Calculated properties

Crystal; Space group; Case; Method; Remark; γ_surf [J m-2]; experimental value
C₅S₇Sc₁₂(112̄0) surface; No. 162; -; DFT (r2SCAN); -; 1.21; -
BiNa₂SbSe₄(141) surface; No. 14; -; DFT (r2SCAN); -; 0.28; -
TlBiTe₂ (thallium bismuth ditelluride); No. 166; (101̄4)-oriented surface; r2SCAN+rVV10; -; 0.34; -
Ag₉Ba(203̄) surface; No. 12; -; DFT (PBEsol); -; 0.72; -
AlTi4N3; P63/mmc; (10-13) surface; DFT (PBEsol); -; 2.38; -
AgTaSi2O7; P4bm; (001) surface; DFT (r2SCAN); -; 0.66; -
B₂C₄W₅(202̄1) surface; No. 194; -; DFT (r2SCAN); -; 3.83; -
IrNb₆Si(212) surface; No. 115; -; DFT (r2SCAN); -; 2.49; -
CdCu₂S₃SeSi(001) surface; No. 8; -; r2SCAN+rVV10; may be polar; 1.16; -
6H-gallium monoarsenide(213̄0) surface; -; -; r2SCAN+rVV10; -; 0.90; GaAs (zinc-blende, F-43m): surface energy = 0.86 J/m² ((110) face)
Li₂SnTe₄Zn(100) surface; No. 82; -; r2SCAN+rVV10; -; 0.52; -
GeHgS(201̄) surface; No. 11; -; r2SCAN+rVV10; -; 0.30; -
HfNb₁₂O₂₉(103) surface; No. 119; -; DFT (r2SCAN); -; 0.97; -
Ac₂S₂Te₃(112) surface; No. 5; -; DFT (r2SCAN); may be polar; 0.41; -
perovskite manganese metatitanate(100) surface; -; -; r2SCAN+U; -; 1.27; -
BeCo₂Si(110) surface; No. 225; -; DFT (r2SCAN); -; 2.46; -
SrCa6Pd3O12; C2; (11-1) surface; DFT (r2SCAN); -; 0.95; -
Sr3Al2O6; R-3c; (11-26) surface; DFT (r2SCAN); -; 1.31; -
AlCs₄GaSb₄(100) surface; No. 62; -; DFT (r2SCAN); -; 0.20; -
AsKZn(112̄2) surface; No. 194; -; DFT (r2SCAN); -; 0.53; -
Ni₃Si (trinickel silicide); No. 221; (111)-oriented surface, no spin; DFT (r2SCAN); -; 2.17; -
CuS (copper(II) sulphide); No. 166; (0001)-oriented surface; r2SCAN+D4; -; 0.22; -
Cs2Se2S; Pmc21; (001) surface; DFT (r2SCAN); -; 0.16; -
SSe₈(201) surface; No. 5; -; r2SCAN+rVV10; -; 0.22; -